DFT results

RuI3 (space group P-31m) by r²SCAN+rVV10 -> bulk modulus 17 GPa
L12 TaRh3 (space group Pm-3m) by PET-OMat-S (machine-learned potential) -> bulk modulus 253 GPa